Within transition-state theory on r²SCAN+rVV10 (no better than guessing on published processes), the initial uptake of MoCl5 after the inhibitor trimethoxy(phenyl)silane (100 Pa; a full layer wherever it stays) on adsorbate-free Mo(110) against non-crystalline Si3N4 with 4.3 NH2 and 4.3 NH per square nanometre (10 Pa precursor partial pressure) (remark: this method missed its lab check on sticking probabilities; first steps on ideal surfaces, not a film's selectivity; one patch of a glass that a learned potential made; the slab has a lower form; this approach missed its lab check on selectivity; uptake on Mo(110) may be too high; uptake on Si3N4 may be too high) is found to have a log10 of the uptake rate on Mo(110) over that on Si3N4 (250 °C) of 0.0, a log10 of the uptake rate on Mo(110) over that on Si3N4 (400 °C) of 0.1 and a log10 of the uptake rate on Mo(110) over that on Si3N4 (550 °C) of 0.5.